DFT results

We ran HSE06 on In2GeTe [I-42d] (+0.8% biaxial strain in the (001) plane) and found that its calculated energy gap is 0.4 eV. When ZrS₂ [P6₃mc] (+2% [112̄0] uniaxial strain) is calculated with rVV10, the energy relative to the unstrained structure is 3.388 meV/atom and the uniaxial stress (tension positive) is 2.295 GPa.